Q: What does LDA give for Al1 As1 Ni1 Se1 (R3m) (on the lattice of ZnAlAsSe)?
A: The electronic DOS in a window of about ±0.2 eV centered on the Fermi energy is 0.943 states/eV per atom, the average Fermi velocity is 3.439 10⁵ m/s and the largest on-site spin moment is 0.000 μB.

Q: What does PBEsol+DMFT give for As1 Ni1 Zn1 (P4/nmm)?
A: The largest persistent d-electron local moment in the paramagnet is 0.059 μB, the largest instantaneous d-shell magnetic moment is 0.950 μB and the quasiparticle mass renormalization is 1.205.